DFT results

amorphous Cu₅₀Ta₅₀ with one Ta atom replaced by Ga, arithmetic mean over sites; PBEsol on r2SCAN geometries (remark: the same calculation in r2SCAN missed its lab check; a learned potential made the glass; only 2 sites gave a value; sites were chosen for an easy hop of the host's atom); activation energy of the vacancy hop relative to Ta's own (barrier difference less binding) -0.11 eV
Sn on Ta's site in amorphous Ta4N, mean over sites; RPBE on r2SCAN geometries (remark: not checked against measurements; a learned potential made the glass; other atoms move most in some hops; some hops don't start from their lowest state; some hops differ from the host atom's; only 2 sites gave a value; sites were chosen for an easy hop of the host's atom); activation energy of the vacancy hop relative to Ta's own (barrier difference less binding) -0.31 eV
amorphous Ni₅₀Ta₅₀ with one Ta atom replaced by Sn, arithmetic mean over sites; RPBE on r2SCAN geometries (remark: the same calculation in r2SCAN missed its lab check; a learned potential made the glass; only 2 sites gave a value; sites were chosen for an easy hop of the host's atom); activation energy of the vacancy hop relative to Ta's own (barrier difference less binding) -0.58 eV